Simulation summary

GGA-PBEsol predicts that a Mg dopant on an Ag site (Mg_Ag) (site 1 of 2) in AgCrTiS₄ (P2/m) (1/4 substitution) has a lattice parameter a of 5.855 Å, a lattice parameter b of 3.412 Å, a unit cell dimension c of 12.28 Å, an average distance from the dopant site to its 6 nearest neighbors of 2.582 Å and a per-atom volume change ΔV/V_0 of -0.981 %.

GGA-PBEsol predicts that Pb substituting for Ga in CaYRhGa (Amm2) (25% Pb) has an average DOS within approximately ±0.4 eV of the Fermi level of 0.689 states/eV per atom.

r²SCAN+D3(BJ)-ATM predicts that a neutral Pd antisite on the Sn site (Pd_Sn) in Pd₁₃Sn₂ (P1̄) (30 atoms/cell) has an average DOS within approximately ±0.4 eV of the Fermi level of 1.177 states/eV per atom.

r²SCAN+D3(BJ) gives the Rh₈Cu(1 1 0) surface (I4/mmm) (11.3 Å slab) an average DOS within approximately ±0.2 eV of the Fermi level of 1.589 states/eV per atom.

DFT-LDA predicts that FeAl₆Si₂ (P6̄2m) (remark: doubtful: it includes the strain energy of another functional's geometry) has an E_f of -0.16 eV atom⁻¹.

r²SCAN predicts that the (010) surface of V3W2Mo3 (Immm) (8.7 Å film) has a ⟨d_NN⟩ of 2.615 Å, a vertical distance between the film's topmost and bottommost nuclei of 6.517 Å and a smallest interatomic separation of 2.567 Å.

r²SCAN+D3(BJ) gives a sheet of TiP2S6 (R3) (1 layer) a cleavage energy E_cl of 0.28 J/m^2.

DFT-LDA predicts that Zr3Ni4Bi2Sb2 (I-42m) (remark: doubtful: it includes the strain energy of another functional's geometry) has an E_f of -0.47 eV atom⁻¹.

r²SCAN+rVV10 predicts that a neutral missing Cu atom (V_Cu) in PdCuAl₂ (P4/mmm) (32-atom host supercell, chemical potentials taken from the elemental phases) has an energy of formation of 0.54 eV.

r²SCAN gives the Zr₄InC₂S(112̄0) surface (P6̄m2) (6.7 Å slab) a ⟨d_NN⟩ of 2.349 Å, a vertical distance between the film's topmost and bottommost nuclei of 5.562 Å and a smallest interatomic separation of 2.158 Å.

DFT-LDA gives Bi substituting for Ta in TaCo2Al (Fm-3m) (1 in 8) an average DOS within approximately ±0.4 eV of the Fermi level of 0.847 states/eV per atom, a spin polarization ratio near the Fermi energy of -7.75 %, a M_tot per cell of 8.949 μ_B and a highest spin magnetic moment among all atomic sites of 0.664 μ_B.

GGA-PBEsol predicts that Pt₄Cu₃ (I4/mmm) has a bulk modulus B_0 of 233 GPa.

r²SCAN gives SrNi₂Al₉ (P6/mmm) a lattice parameter a of 7.862 Å and a unit cell dimension c of 3.921 Å.

DFT-LDA gives an Al dopant on an In site (Al_In) (next to 8 In, 2 La and 2 Y) in LaYIn₆ (P4/mmm) (1/24 substitution) (remark: doubtful: it includes the strain energy of another functional's geometry) a ΔE_sub of 0.33 eV.

WC predicts that the CoNiInSb(1 0 0) surface (P2₁) (4.9 Å slab) has a work function φ of 4.31 eV.

HSE predicts that Zr2TiIr2In3 (Amm2) has an average DOS within approximately ±0.2 eV of the Fermi level of 0.199 states/eV per atom.

rev-vdW-DF2 predicts that InSbO3 (R-3) has an E_f of -1.55 eV atom⁻¹.

MACE-MPA-0 (machine-learned potential) predicts that Au substituting for Pd (13-fold site) in Zr3Pd2Zn (P4mm) (1 in 8) has a ΔE_sub of 0.45 eV.

r²SCAN predicts that the YAgS₂(1 1 0) surface (C2/m) (11.5 Å slab) has a calculated minimum direct energy gap of 2.650 eV.

GGA-PBEsol predicts that a S dopant on a P site (S_P) (9-fold site) in CrNiP (P6̄2m) (1/9 substitution) (remark: doubtful) has an average DOS within approximately ±0.4 eV of the Fermi level of 0.890 states/eV per atom, a spin polarization ratio near the Fermi energy of -3.12 %, a M_tot per cell of 5.809 μ_B and a highest spin magnetic moment among all atomic sites of 1.417 μ_B.

MACE-MPA-0 (machine-learned potential) predicts that a neutral missing Se atom (V_Se) (site 2 of 5) in TaW₃Se₅Te₃ (P3m1) (48-atom host supercell, chemical potentials taken from the elemental phases) (remark: doubtful: it includes the strain energy of another functional's geometry) has an energy of formation of 2.82 eV.

GGA-PBEsol gives AgCuAl (P2₁/m) a calculated electronic band gap of 0.00 eV.

GGA-PBEsol predicts that the (100) surface of RbSr2BiO5 (Immm) (6.3 Å film) has an EA of 3.26 eV.

r²SCAN+D3(BJ) gives a two-dimensional structure of SnZrBr₆ (C2/m) (N = 2 layers) (remark: doubtful) a hole conductivity effective mass (directional harmonic mean) of 0.292 mₑ.

GGA-PBEsol predicts that Ca₁₀H₁₀BrCl₁₉ (P1) has a lattice parameter a of 10.77 Å, a lattice parameter b of 10.91 Å and a unit cell dimension c of 10.94 Å.

GGA-PBEsol gives the (110) surface of InNiSb (F-43m) (6.6 Å film) a work function φ of 4.56 eV.

optB86b-vdW predicts that Y₂Nb₂C₃ (C2/m) has a calculated electronic band gap of 0.00 eV.

GGA-PBEsol gives the UCu₂Ge₂(1 0 0) surface (I4/mmm) (6.0 Å slab) a work function φ of 4.11 eV.

r²SCAN+rVV10 gives a Se dopant on a S site (Se_S) (3-fold site) in Bi₅S₈ (F4̄3m) (1/16 substitution) (remark: doubtful: the cell's symmetry or starting geometry may have kept it from a lower structure) an average DOS within approximately ±0.4 eV of the Fermi level of 0.312 states/eV per atom.

MS0 predicts that a Te dopant on a Bi site (Te_Bi) in rhombohedral bismuth ferrite (R3c) (1/6 substitution) (remark: doubtful: it includes the strain energy of another functional's geometry) has a ΔE_sub of 1.29 eV.

r²SCAN predicts that the (1 1 1) face of cesium hexabromouranate(IV) (Cs₂UBr₆) (Fm3̄m) (19.1 Å slab) (remark: doubtful: it includes the strain energy of another functional's geometry) has a surface energy per unit area of -0.13 J/m^2.

r²SCAN+rVV10 predicts that the (010) surface of SnSi3 (Imm2) (13.2 Å film, hydrogen-capped) has an EA of 3.93 eV.